First-principles data

RPBE on r2SCAN+rVV10 geometries run on lone ruthenium (Ru) atom on free-standing monolayer h-BN with an isolated B vacancy, lattice stretched 2% in both in-plane directions (remark: the same calculation in r2SCAN+rVV10 missed its lab check) finished: binding energy (at its deepest site, against the free atom, positive if bound) = 8.26 eV, energy relative to the free atom (at the transition state for passing through) = -6.47 eV, energy relative to an adatom on the pristine sheet (at its deepest site) = -7.72 eV, energy relative to an adatom on the pristine sheet (at the transition state for passing through) = -5.94 eV
r2SCAN run on a-InGaZnO (In:Ga:Zn = 2:1:3), O atom (bonded to 1 In, 1 Ga and 2 Zn; 3.14 Å from the defect) at interstitial H (charge -1; as H on metal; nearest metals Ga at 1.6 Å, Ga at 2.0 Å, Zn at 2.6 Å, Zn at 3.1 Å and In at 3.3 Å) (remark: not checked against measurements; a learned potential made the glass; usually not the lowest form at this charge; without the cell's charged background, about 0.2 eV higher per unit of positive charge; with the core hole its sign may differ) finished: initial-state O 1s binding-energy shift (relative to its element's mean in the defect-free film) = 0.18 eV, initial-state O 1s binding-energy shift (relative to the same atom without the defect) = 0.06 eV
r2SCAN run on a-InZnO (In:Zn = 1:1), In atom (neighbours O at 2.10, 2.15, 2.15, 2.16, 2.28 and 2.31 Å; nearest metal Zn at 2.99 Å; 3.07 Å from the defect) at interstitial H (charge 0; as H on metal; nearest metals Zn at 1.7 Å, Zn at 1.8 Å, In at 3.0 Å, In at 3.1 Å and Zn at 3.2 Å) (remark: a learned potential made the glass; the structure isn't a minimum in HSE06; this method's Ga and In couplings were 30 to 70% too small in two measured radicals; the isotropic part lacks core polarization; this form is never the stable one in HSE06) finished: isotropic ¹¹⁵In hyperfine coupling = -41.4 MHz, principal ¹¹⁵In hyperfine value (smallest in size) = -40.3 MHz, principal ¹¹⁵In hyperfine value (middle in size) = -41.6 MHz, principal ¹¹⁵In hyperfine value (largest in size) = -42.2 MHz
r2SCAN with spin–orbit coupling + Boltzmann transport with a constant mean free path run on AuZr₂ (I4/mmm), r²SCAN geometry (remark: not checked against measurements; the lattice has imaginary phonons at 295 K in one or more functionals) finished: transverse orbital magnetoresistance Δρ/ρ (averaged over three axes, with field times mean free path at 100 T nm) = 0.93 %, transverse orbital magnetoresistance Δρ/ρ (averaged over three axes, with field times mean free path at 1000 T nm) = 30 %, longitudinal orbital magnetoresistance Δρ/ρ (averaged over three axes, with field times mean free path at 100 T nm) = 0.61 %, longitudinal orbital magnetoresistance Δρ/ρ (averaged over three axes, with field times mean free path at 1000 T nm) = 15 %
optB88-vdW//rev-vdW-DF2 run on the reaction cyclo[CCHCHCHCHCH]* → cyclo[CCCHCHCHCH]* + H* on Si-terminated tetragonal WSi2(112) (remark: not checked against measurements) finished: reaction energy (each species adsorbed separately) = 0.18 eV
scalar-relativistic PBE0 run on isolated neutral Cd–I atom pair, lowest electronic state found, relative to the separated-atom limit (remark: not checked against measurements) finished: interaction energy (2.4 Å apart) = -0.963 eV, interaction energy (2.6 Å apart) = -1.343 eV
rev-vdW-DF2//r2SCAN+rVV10 run on bare (110) face of tungsten, reaction [S]* + Mo(NMe2)4 → NMe2* + [S]Mo(NMe2)3* (Mo(NMe2)4 = tetrakis(dimethylamido)molybdenum) at a full inhibitor layer of butanethiol (bound by BuSH → C4H9* + S* + ½ H2; 2.7 per nm²), supercell area of 1.48 nm² (remark: not checked against measurements) finished: reaction energy (from the separated reactants to the adsorbed products) = -0.56 eV, reaction energy (from the separated reactants to the separated products) = 1.62 eV
transition-state theory on rev-vdW-DF2//r2SCAN+rVV10 run on amorphous MoO3 with 4.1 OH per nm² (a model of molybdenum's native oxide), MoO2Br2 adsorbed, 1.46 nm² cell, gas at 10 Pa (remark: not checked against measurements; one patch of a glass that a learned potential made) finished: log10 of the equilibrium fractional coverage by the intact molecule, ignoring reactions (250 °C) = -7.0